Calculated properties

Task: estimate the r2SCAN result for YCuPO (P4/nmm).
Answer: ε2 at 0.5 eV excluding the intraband (Drude) term 16, ε2 at 0.75 eV excluding the intraband (Drude) term 14, ε2 at 1 eV excluding the intraband (Drude) term 3.0, ε2 at 1.25 eV excluding the intraband (Drude) term 0.47, ε2 at 1.5 eV excluding the intraband (Drude) term 0.44 and ε2 at 2 eV excluding the intraband (Drude) term 3.1

Task: estimate the r2SCAN result for ZrPd₄Zn₅ (P4/mmm).
Answer: ε2 at 0.5 eV excluding the intraband (Drude) term 95, ε2 at 0.75 eV excluding the intraband (Drude) term 54, ε2 at 1 eV excluding the intraband (Drude) term 47, ε2 at 1.25 eV excluding the intraband (Drude) term 27, ε2 at 1.5 eV excluding the intraband (Drude) term 14 and ε2 at 2 eV excluding the intraband (Drude) term 9.6

Q: What does r2SCAN give for CrMn₂Fe (P4/mmm)?
A: The ε2 at 0.5 eV excluding the intraband (Drude) term is 32, the ε2 at 0.75 eV excluding the intraband (Drude) term is 38, the ε2 at 1 eV excluding the intraband (Drude) term is 26, the ε2 at 1.25 eV excluding the intraband (Drude) term is 18, the ε2 at 1.5 eV excluding the intraband (Drude) term is 20 and the ε2 at 2 eV excluding the intraband (Drude) term is 22.

Q: What does r2SCAN give for SrMg₂Au (Cmcm)?
A: The ε2 at 3 eV excluding the intraband (Drude) term is 5.7 and the ε2 at 5 eV excluding the intraband (Drude) term is 2.8.